Simulation summary

With r²SCAN, we obtain for HfTiMoAu (P4mm) an ε2 at 0.5 eV excluding the intraband (Drude) term of 67, an ε2 at 0.75 eV excluding the intraband (Drude) term of 31, an ε2 at 1 eV excluding the intraband (Drude) term of 29, an ε2 at 1.25 eV excluding the intraband (Drude) term of 26, an ε2 at 1.5 eV excluding the intraband (Drude) term of 19 and an ε2 at 2 eV excluding the intraband (Drude) term of 23.